First-principles data

We ran WC on rhombohedral Zr4MoN5 (R-3m) and found that its density of states within about 0.2 eV of the Fermi energy is 0.457 states/eV per atom.
We ran SG4 on tetragonal MoGe2 (biaxially strained by +2.4% in the (100) plane, cell otherwise fixed) and found that its density of states within about 0.2 eV of the Fermi energy is 0.289 states/eV per atom, its average Fermi velocity is 3.936 10⁵ m/s, its elastic strain energy is 21.55 meV atom⁻¹ and its mean in-plane stress σ∥ (positive = tensile) is 9.292 GPa.
When tetragonal AgCu5P (P4/mmm) (under biaxial strain of +2.4% in the (100) plane) is calculated with LAK, the density of states within about 0.2 eV of the Fermi energy is 0.326 states/eV per atom.
When rhombohedral CuGeNS (R3m) is calculated with DFT (PBEsol), the density of states within about 0.2 eV of the Fermi energy is 0.170 states/eV per atom and the average Fermi velocity is 3.286 10⁵ m/s.